First-principles data

## Ru(0001)-(2×2) with 0.25 ML of O in hcp sites, intact adsorbed (benzene)(1,3-cyclohexadiene)ruthenium, coverage 0.99 per nm²
r2SCAN on r2SCAN+rVV10 geometries results
work function with the adsorbate: 3.91 eV